| crystal | symmetry | case | theory | remark | result |
|---|---|---|---|---|---|
| Sr₂HfO₄ | Pbca, #61 | - | DFT (r2SCAN) | - | shear modulus 58 GPa; elastic modulus (E) 152 GPa |
| Na₄Au₂O | P4/nmm, #129 | - | DFT (r2SCAN) | - | enthalpy of formation -0.70 eV atom⁻¹ |
| Be₁₉CrO₂₀ | P4̄m2, #115 | - | r2SCAN+U | - | crystal density 3.20 g/cm3; formation energy with respect to competing phases 19 meV per atom |
| Nb₂ON₂F | C2/m, #12 | - | r2SCAN, for the best-conducting or the mean polarisation | above a zero of ε1 at 2.01 eV that is too damped to count | lowest plasmon energy for the most conductive or the average polarisation 12.96 eV |
| CaCu₂O₄ | I4₁/a, #88 | - | hybrid DFT (HSE06) | - | κL along a at room temperature (HSE06, BTE) 12.82 W m⁻¹ K⁻¹; HSE06 phonon thermal conductivity in the b direction at room temperature from Boltzmann transport theory 12.82 W m⁻¹ K⁻¹; c-axis lattice thermal conductivity at room temperature from the Boltzmann transport equation with HSE06 18.72 W m⁻¹ K⁻¹; thermal-conductivity-weighted median phonon mean free path at room temperature from HSE06 BTE calculations 54.4 nm; orientation-averaged phonon thermal conductivity at room temperature excluding phonon-isotope scattering (BTE with the HSE06 hybrid functional) 14.96 W m⁻¹ K⁻¹; 4-phonon scattering normalised by total scattering for heat-transporting modes at room temperature (phonon Boltzmann equation, HSE06 hybrid DFT) 3.9 % |
| RbCrVO₃F₃ | Pnma, #62 | - | r2SCAN+U | the magnetic order is undecided | maximum local magnetic moment 2.37 μ_B; Js 0.28 T; ferromagnetic stabilization energy relative to the lowest competing magnetic order 1 meV per magnetic atom |
| HfNbWO₆(AsO₄) | P2, #3 | carriers: holes | HSE06 with spin-orbit coupling where it matters, averaged at 300 K, over all directions | - | average hole effective mass (HSE06) 0.64 m_0 |
| Zn(NH₂)Cl | I4mm, #107 | - | DFT (r2SCAN) | - | crystal density 2.37 g/cm3; cohesive energy of the solid 3.15 eV atom⁻¹ |
| U₂Ni₂In | P4/mbm, #127 | - | r2SCAN, from the Fermi surface | - | average plasma frequency 1.67 eV |
| LaCu₂BS₄ | P3₁21, #152 | - | hybrid DFT (HSE06) | - | calculated band gap 2.27 eV |
| Hf3ZrC4 | Cmmm | - | DFT (r2SCAN) | - | shear modulus 190 GPa; elastic modulus (E) 451 GPa |
| Ca₂AgBiTe₄ | P2/m, #10 | - | r2SCAN+rVV10 | - | volume 30.9 Å^3/atom |
| Na₄AuBi(1 1 1) surface | I4₁/amd, #141 | - | DFT (r2SCAN) | - | surface formation energy 0.28 J m⁻² |
| CsMgBr₃(1 0 0) surface | Pm3̄m, #221 | - | DFT (r2SCAN) | - | surface formation energy 0.21 J m⁻² |
| Cd₂Te₃I₂Br₂ | P3̄m1, #164 | - | r2SCAN+D4 | - | bulk modulus B 19 GPa |
| In₅As₃P₂ | R3m, #160 | - | r2SCAN+rVV10 | - | enthalpy of formation -0.35 eV atom⁻¹ |